Simulation summary

## orthorhombic Ca2Pd2Ge3 (Cmcm)
r2SCAN results
per-atom electron population of the occupied Pd(4d) states: 9.4
normalized first moment of the occupied Pd 4d projected density of states about E_F: -3.24 eV
per-atom electron population of the occupied Ge(4s) states: 1.5
normalized first moment of the occupied Ge 4s projected density of states about E_F: -8.70 eV
per-atom electron population of the occupied Ge(4p) states: 3.2
normalized first moment of the occupied Ge 4p projected density of states about E_F: -2.86 eV

## monoclinic V3Se2S2 (C2/m)
HSE06 results
calculated smallest direct gap: 0.77 eV

## orthorhombic ScZrRh (Cmcm)
r2SCAN results
atomic volume: 19.0 Å³/atom

## triclinic C10H6Cl4GaNSe2 (P-1)
r2SCAN+rVV10 results
electron effective mass: 5.10 m0

## cubic K2NaMgF6 (Fm-3m)
r2SCAN results
unscreened intraband plasma energy: 1.15 eV
lowest volume plasmon energy E_p: 1.13 eV
transparency window width above the plasmon energy: 10.40 eV
absorptance averaged over the solar spectrum in the opaque limit: 88 %
fraction of daylight transmitted by a 10-nm-thick film: 100 %
mean ε2 over 800–2500 nm (interband only, no Drude term): 0.63

## trigonal MgSiTeO6 (P-31c)
r2SCAN results
shear modulus of elasticity: 90.0 GPa
modulus of elasticity in tension: 225 GPa
Poisson coefficient: 0.25
volumetric mass density: 4.97 g/cm³
hydrostatic bulk modulus: 137 GPa
universal anisotropy index A^U: 0.77

## tetragonal Ti2NbRh2Al5 (P4/mbm)
r2SCAN results
3d-projected local density of states at the Fermi level per eV per titanium atom: 0.59
4d-projected local density of states at the Fermi level per eV per niobium atom: 0.43
4d-projected local density of states at the Fermi level per eV per rhodium atom: 0.18
3p-projected local density of states at the Fermi level per eV per aluminum atom: 0.11

## Bi-II
r2SCAN+rVV10 results
shortest Bi–Bi bond length: 3.10 Å

## trigonal HfZr2Se6 (P-31m)
r2SCAN results
band gap E_g neglecting spin-orbit coupling (r2SCAN): 0.67 eV

## orthorhombic CuRuF7 (Imma)
r2SCAN results
electron mass parallel to the b-axis: 12 m0
electron mass parallel to the a-axis: 27 m0
m_e* along c: 29 m0

## trigonal ordered W0.25Mo0.75Te0.5Se1.5 (P3m1)
r2SCAN+SOC results
spin splitting of the valence band: 80 meV
VB spin-splitting coefficient α: 0.80 eV Å
conduction band spin-splitting energy: 5 meV

## orthorhombic K3TaPo2Se2 (Fmm2)
r2SCAN+rVV10 results
per-atom electron population of the occupied K(3p) states: 6.0
DOS-weighted average of E − E_VBM over occupied K 3p states: -13.90 eV
per-atom electron population of the occupied Ta(5d) states: 3.7
per-atom electron population of the occupied Po(6p) states: 4.8
DOS-weighted average of E − E_VBM over occupied Po 6p states: -1.37 eV
per-atom electron population of the occupied Se(4p) states: 4.7